Computed values

| Formula | Symmetry | Functional | Result |
|---|---|---|---|
| CaPdAu | Imma | r2SCAN+rVV10+SOC | average DOS within approximately ±0.2 eV of the Fermi level 0.293 states/eV per atom |
| YCuZnAl$_{2}$ | I4mm | r2SCAN | bulk resistivity at room temperature 10 μΩ-cm |